Crystal  Space group  System  Theory  Result
PbSnSe2  R-3m  -  hybrid DFT (HSE06)  computed band gap 0.19 eV
monoclinic ordered Mg0.25Zn0.75S  Cm  (010) surface, 3.8 Å film  SG4  electron affinity χ 2.98 eV
Rb2Zn3S4  Ibam  Sb substituting for S, 1 in 16  DFT (r2SCAN)  total spin magnetic moment of the cell 1 μ_B; largest atomic spin magnetic moment 0.317 μ_B
monoclinic La3Rh2Pt7  C2/m  -  hybrid DFT (HSE06)  density of states within about 0.4 eV of the Fermi energy 0.521 states/eV per atom